DFT results

ZrAl₆ (space group Fm-3m) | MS2 (remark: doubtful: it includes the strain energy of another functional's geometry) | formation energy: -0.2 eV per atom
W4Nb3ReSn4 (space group Amm2) | HSE06 | formation energy: 0.0 eV per atom
Sr₃Ta₂HfO₉ (space group P-3m1) | r²SCAN | formation energy: -3.3 eV per atom
HfTaZr (space group P3m1) | r²SCAN (remark: doubtful) | formation energy: 0.1 eV per atom
Zr₄N₅ (space group I4/m) | r²SCAN | formation energy: -1.8 eV per atom
TaCo (space group Pm-3m) | PET-OMat-S (machine-learned potential) (remark: not the ground state) | formation energy: -0.1 eV per atom
Cd₃MgS₂Se₂ (space group Cmmm) | LDA | formation energy: -0.7 eV per atom
TiNbW₂Ru₄Co₈ (space group I4mm) | PBEsol | formation energy: -0.1 eV per atom
CaMgPH (space group R-3m) | MS-B86bl (remark: doubtful: it includes the strain energy of another functional's geometry) | formation energy: -0.8 eV per atom
Hf2CoRh (space group P4/mmm) | r²SCAN | formation energy: -0.6 eV per atom
Mo₂Co₃Pt₂Ni (space group I-4m2) | PET-OMat-S (machine-learned potential) | formation energy: -0.1 eV per atom
HfTi3MoTe10 (space group P3m1) | rev-vdW-DF2 | formation energy: -0.6 eV per atom
Ca2OF2 (space group P-3m1) | r²SCAN | formation energy: -3.8 eV per atom
Ag₄Si₃ (space group I4mm) | BEEF-vdW | formation energy: 0.3 eV per atom
CuMoSe₃Te (space group Pm) | SOGGA (remark: doubtful: it includes the strain energy of another functional's geometry) | formation energy: -0.1 eV per atom
SrAuBi (space group P4/nmm) | r²SCAN | formation energy: -0.7 eV per atom
Sr₄Cd₅La (space group P4/mmm) | r²SCAN | formation energy: -0.3 eV per atom
YNiIn (space group P-62m) | r²SCAN | formation energy: -0.6 eV per atom
NbCo (space group Pnma) | HSE06 | formation energy: 0.3 eV per atom
KRbLiHgF₆ (space group P4/nmm) | SevenNet-0 (machine-learned potential) | formation energy: -2.2 eV per atom
NaLaTi2O6 (space group P4/mmm) | PBEsol | formation energy: -3.1 eV per atom
LaAuIn₅ (space group P4/mmm) | r²SCAN+SOC | formation energy: -0.5 eV per atom
Lu₂ScNbO₇ (space group Cmcm) | PBEsol | formation energy: -3.3 eV per atom
InZrSc₅Sn (space group Amm2) | r²SCAN | formation energy: -0.4 eV per atom
Ti₃RuCoCu (space group I4/mmm), I4/mmm configuration, 80% heteroatomic pairs | r²SCAN (remark: doubtful: it includes the strain energy of another functional's geometry) | formation energy: -0.4 eV per atom
Pt5Cu3 (space group Cmmm) | GAM | formation energy: -0.1 eV per atom
Sc₅RhAg₄ (space group P4/mmm) | TM (remark: doubtful: it includes the strain energy of another functional's geometry) | formation energy: -0.4 eV per atom
Pb₃Nb₂TiO₉ (space group P-3m1) | optB86b-vdW (remark: doubtful: it includes the strain energy of another functional's geometry) | formation energy: -2.3 eV per atom
PdAu₂Al₄ (space group R-3m) | SCAN (remark: doubtful: it includes the strain energy of another functional's geometry) | formation energy: -0.7 eV per atom
Ca₂PdRh₃Ge₂P₂ (space group C2) | PBEsol | formation energy: -0.9 eV per atom
Mn₄GaAl₃ (space group Pmmm), ferromagnetic | r²SCAN+rVV10 (remark: doubtful: it includes the strain energy of another functional's geometry) | formation energy: -0.3 eV per atom
CdHg₇S₅Se₃ (space group P3m1) | HSE06 (remark: doubtful: it includes the strain energy of another functional's geometry) | formation energy: -0.3 eV per atom